When an In atom (bonded to 6 O; 3.86 Å from the defect) at interstitial H (charge -1; as a hydroxyl; nearest metals Ga at 2.4 Å, In at 2.5 Å, Zn at 2.6 Å, In at 2.6 Å and Ga at 3.5 Å) in a-InGaZnO₄ cooled at a rate of 3 × 10¹² K/s is calculated with HSE06 on r2SCAN geometries (remark: such values missed their lab check, which had only other elements; a learned potential made the glass; metals trap two of the electrons, and in HSE06 such forms are almost never as stable as charge +1; includes a lasting rearrangement of the glass), the quadrupole coupling C_Q of ¹¹⁵In is 342 MHz.